Ti5Mo3 [Im-3m, No. 229] by r2SCAN+rVV10 -> mean atomic volume 16 A^3/atom
GaAl2As3 [P3m1, No. 156] by PBEsol -> mean atomic volume 23 A^3/atom
Cs2SrSn2Se2S2 [C2/m, No. 12] by PBEsol -> mean atomic volume 32 A^3/atom
InAl3 [Cmmm, No. 65] by MACE-MPA-0 (machine-learned potential) -> mean atomic volume 19 A^3/atom